DFT results

LAK ΔSCF on r²SCAN geometries gives a Ga atom (neighbours O at 1.95, 1.97, 2.02, 2.04 and 2.10 Å; H at 1.66 Å; nearest metal Zn at 2.74 Å; 1.66 Å from the defect) at interstitial H (charge -1; as H on metal; nearest metals Ga at 1.7 Å, Zn at 1.8 Å, Ga at 2.8 Å, Ga at 3.0 Å and Ga at 3.1 Å) in amorphous In-Ga-Zn oxide (In:Ga:Zn = 1:4:1) (remark: not checked against measurements; a learned potential made the glass; usually not the lowest form at this charge; without the cell's charged background, about 0.2 eV higher per unit of positive charge) a Ga 2p BE shift vs. mean Ga BE of the defect-free film of -0.52 eV.
HSE06 ΔSCF predicts that a Ga atom (bonded to 1 H at 1.66 Å and 3 N at 1.92 to 1.94 Å; bonded to the added H; 0.9 Å into the GaN from the interface at the Ga face (0001) of GaN) at an O vacancy with added 2 H (charge +2; 0.9 Å into the amorphous Al2O3 from the interface at the Ga face (0001) of GaN) in a stack of Al<sub>2</sub>O<sub>3</sub> layer on the (0001) surface of GaN (remark: atoms' shifts narrowly missed their lab check; one small model of the interface; the glass has partly ordered) has a XPS binding-energy shift of Ga 2p from the same atom's defect-free value of 0.77 eV.
HSE06 ΔSCF on r²SCAN geometries gives a Ga atom (neighbours O at 1.87, 1.95, 2.00 and 2.02 Å; H at 1.69 Å; nearest metal Ga at 2.99 Å; 1.69 Å from the defect) at an O vacancy holding two H (charge 0; as two H on metals; the missing O was bonded to 2 Ga and 1 Zn; nearest metals Ga at 1.7 Å, Ga at 1.9 Å, Zn at 2.0 Å, Ga at 3.0 Å and Ga at 3.2 Å) in amorphous GaZnO_x (Ga/Zn = 5/1) (remark: not checked against measurements; a learned potential made the glass) a Ga 2p BE shift vs. mean Ga BE of the defect-free film of -0.39 eV.
PBEsol ΔSCF on r²SCAN geometries predicts that a vacant phosphorus site adjacent to zinc substituting for gallium (VP–ZnGa) in zinc-blende GaP (space group F-43m) (charge 0, atom: Ga with 3 P at 2.39 to 2.47 Å and 1 Ga at 3.07 Å, 2.0 Å from the defect) (remark: such values missed their lab check, which had only other elements; one k-point can split like atoms by about 0.3 eV) has a Ga 2p BE shift vs. pristine crystal of -0.17 eV.
LAK ΔSCF on r²SCAN geometries predicts that a Ga atom (with a share of the trapped electrons; neighbours O at 1.87, 1.91 and 1.96 Å; nearest metal Zn at 2.48 Å; 4.16 Å from the defect) at interstitial H (charge -1; as a hydroxyl; nearest metals Zn at 2.4 Å, Zn at 2.5 Å, Zn at 2.5 Å, Zn at 2.6 Å and Ga at 2.8 Å) in amorphous GaZnO_x (Ga/Zn = 1/5) (remark: not checked against measurements; a learned potential made the glass; metals trap two of the electrons, and in HSE06 such forms are almost never as stable as charge +1; includes a lasting rearrangement of the glass; without the cell's charged background, about 0.2 eV higher per unit of positive charge) has a Ga 2p BE shift vs. mean Ga BE of the defect-free film of -0.31 eV.
PBEsol ΔSCF on r²SCAN geometries predicts that boron substituting for gallium adjacent to antisite arsenic on the gallium sublattice (BGa–AsGa) in zinc-blende GaAs (space group F-43m) (charge +2, atom: Ga with 4 As at 2.43 to 2.50 Å, 3.9 Å from the defect) (remark: such values missed their lab check, which had only other elements; one k-point can split like atoms by about 0.3 eV) has a Ga 2p BE shift vs. pristine crystal of 0.48 eV.
PBEsol ΔSCF on r²SCAN geometries predicts that an interstitial hydrogen atom adjacent to a vacant antimony site (H<sub>i</sub>–Va<sub>Sb</sub>) in zinc-blende GaSb (charge +2, atom: Ga with 1 H at 1.59 Å and 3 Sb at 2.66 Å, 1.6 Å from the defect) (remark: such values missed their lab check, which had only other elements; one k-point can split like atoms by about 0.3 eV) has a Ga 2p BE shift vs. pristine crystal of 0.19 eV.
r²SCAN ΔSCF gives a Ga atom (with a share of the trapped electrons; neighbours O at 1.83, 1.88 and 1.95 Å; nearest metal In at 2.63 Å; 2.48 Å from the defect) at an O vacancy (charge 0; the missing O was bonded to 1 In, 1 Ga and 1 Zn; nearest metals Zn at 2.1 Å, In at 2.3 Å, Ga at 2.5 Å, Ga at 2.6 Å and Zn at 3.2 Å) in amorphous multicomponent oxide with In, Ga and Zn cations in a mole ratio of 3:2:1 (remark: not checked against measurements; a learned potential made the glass) a Ga 2p BE shift vs. mean Ga BE of the defect-free film of -0.23 eV.